{"compound": "Cu1 Mg1 Pd1 Sc1", "space_group": "F4̄3m", "method": "revTPSS", "electronic DOS in a window of about ±0.2 eV centered on the Fermi energy [states/eV per atom]": 0.641, "mean Fermi velocity ⟨vF⟩ [10⁵ m/s]": 5.678}
{"compound": "Cd1 Ni1 Pt1 Zn1", "space_group": "I4̄m2", "method": "AM05", "electronic DOS in a window of about ±0.2 eV centered on the Fermi energy [states/eV per atom]": 0.331, "mean Fermi velocity ⟨vF⟩ [10⁵ m/s]": 7.816}